Simulation summary

When trigonal Al$_3$In$_2$RhY$_3$ (P31m, #157) is calculated with r2SCAN meta-GGA, the mean density of states in a window of roughly ±0.4 eV centred on E$_F$ is 0.381 states/eV per atom. When a Ga substitutional on Si in tetragonal CuCo$_2$Si$_2$ (P4/mbm, #127) (1 in 12) is calculated with r2SCAN meta-GGA, the mean density of states in a window of roughly ±0.4 eV centred on E$_F$ is 0.337 states/eV per atom. We ran HSE06 hybrid DFT on a Pb substitutional on Sn in rhombohedral SnSbAs$_2$ (R3m, #160) (1 in 7) and found that its mean density of states in a window of roughly ±0.4 eV centred on E$_F$ is 0.363 states/eV per atom. We ran GGA-PBEsol on a neutral interstitial N atom in orthorhombic Al$_{12}$RhRu (Amm2, #38) (28-atom cell) and found that its mean density of states in a window of roughly ±0.4 eV centred on E$_F$ is 0.289 states/eV per atom. We ran r2SCAN+SOC on hexagonal AlNi$_2$Ti (P6$_3$/mmc, #194) and found that its mean density of states in a window of roughly ±0.4 eV centred on E$_F$ is 0.635 states/eV per atom. When Cr substituting for Co in Ba2CoWO6 (Fm-3m) (1 in 4) is calculated with r2SCAN meta-GGA, the mean density of states in a window of roughly ±0.4 eV centred on E$_F$ is 0.192 states/eV per atom, the electron spin polarization in an energy window around E$_F$ is -98.51 %, the net spin magnetic moment per cell is 11 μB and the largest local spin magnetic moment μ$_{spin}$ is 2.750 μB. When a Re substitutional on Mo in tetragonal Pt$_3$Mo (P4/mmm, #123) (1 in 9) is calculated with HSEsol, the mean density of states in a window of roughly ±0.4 eV centred on E$_F$ is 0.567 states/eV per atom. When Sc3Au2AlZn3 (Cm) is calculated with GGA-PBEsol, the mean density of states in a window of roughly ±0.4 eV centred on E$_F$ is 0.610 states/eV per atom. We ran N12 on a neutral La-on-Ir antisite in tetragonal IrCoLaGe$_2$ (I-4m2, #119) (25-atom cell) and found that its mean density of states in a window of roughly ±0.4 eV centred on E$_F$ is 0.663 states/eV per atom. When monoclinic Mo$_2$NbSe$_6$ (Cm, #8) is calculated with HSE06+D3(BJ), the mean density of states in a window of roughly ±0.4 eV centred on E$_F$ is 0.284 states/eV per atom. When LaY5As6 (C2/m) is calculated with optB88-vdW, the mean density of states in a window of roughly ±0.4 eV centred on E$_F$ is 0.119 states/eV per atom. We ran HSE06 hybrid DFT on a neutral La vacancy in tetragonal Pt$_3$RuLa$_2$P$_4$ (P-4m2, #115) (30-atom cell) and found that its mean density of states in a window of roughly ±0.4 eV centred on E$_F$ is 0.363 states/eV per atom. When a neutral Si vacancy in Ta5Ga2Si (Fmmm) (32-atom cell) is calculated with GGA-PBEsol (remark: doubtful: it relaxed to a cell whose proportions differ from the given one's by over 8%), the mean density of states in a window of roughly ±0.4 eV centred on E$_F$ is 0.550 states/eV per atom. When Bi_W in NbWTe4 (P-3m1) (site fraction 1/6) is calculated with HSE06 hybrid DFT, the mean density of states in a window of roughly ±0.4 eV centred on E$_F$ is 0.461 states/eV per atom. We ran SCAN+rVV10 on trigonal CeLi$_3$As$_2$ (P-3m1, #164) and found that its mean density of states in a window of roughly ±0.4 eV centred on E$_F$ is 0.291 states/eV per atom, its electron spin polarization in an energy window around E$_F$ is 89.52 % and its largest local spin magnetic moment μ$_{spin}$ is 0.957 μB. When a neutral In-on-Nb antisite (site 2 of 2) in Nb4NiInC2 (P-6m2) (32-atom cell) is calculated with HISS, the mean density of states in a window of roughly ±0.4 eV centred on E$_F$ is 0.344 states/eV per atom. When a Si substitutional on Al in cubic uranium trialuminide (Pm-3m, #221) (1 in 24) is calculated with r2SCAN meta-GGA (remark: not the ground state), the mean density of states in a window of roughly ±0.4 eV centred on E$_F$ is 0.721 states/eV per atom, the electron spin polarization in an energy window around E$_F$ is 39.06 % and the largest local spin magnetic moment μ$_{spin}$ is 2.250 μB. We ran GGA-PBEsol on an Y substitutional on Sc in tetragonal Sn$_2$Cu$_5$Sc (P4/mmm, #123) (1 in 4) and found that its mean density of states in a window of roughly ±0.4 eV centred on E$_F$ is 0.327 states/eV per atom. We ran HSE06 hybrid DFT on As substituting for P in BaPdCu5P2 (P4/mmm) (1 in 8) and found that its mean density of states in a window of roughly ±0.4 eV centred on E$_F$ is 0.179 states/eV per atom. When a neutral La vacancy in La2RhNi8Al (Cmmm) (36-atom cell) is calculated with OFR2, the mean density of states in a window of roughly ±0.4 eV centred on E$_F$ is 1.183 states/eV per atom. We ran HSE12s on cubic RuNbK$_2$O$_6$ (Fm-3m, #225) and found that its mean density of states in a window of roughly ±0.4 eV centred on E$_F$ is 0.422 states/eV per atom. We ran r2SCAN+D3(BJ) on a neutral interstitial H atom in tetragonal Ir$_4$TiLa$_2$Ge$_3$ (P-4m2, #115) (30-atom cell) and found that its mean density of states in a window of roughly ±0.4 eV centred on E$_F$ is 0.619 states/eV per atom. When a neutral Co vacancy (site 2 of 2) in TiCo2Pt (P42/mmc) (32-atom cell) is calculated with r2SCAN meta-GGA (remark: doubtful), the mean density of states in a window of roughly ±0.4 eV centred on E$_F$ is 0.508 states/eV per atom, the electron spin polarization in an energy window around E$_F$ is -76.09 %, the net spin magnetic moment per cell is 13.28 μB and the largest local spin magnetic moment μ$_{spin}$ is 1.518 μB. We ran GAM on trigonal Fe$_2$ScSr$_3$O$_9$ (P-3m1, #164) and found that its mean density of states in a window of roughly ±0.4 eV centred on E$_F$ is 0.273 states/eV per atom, its electron spin polarization in an energy window around E$_F$ is 17.28 % and its largest local spin magnetic moment μ$_{spin}$ is 3.004 μB.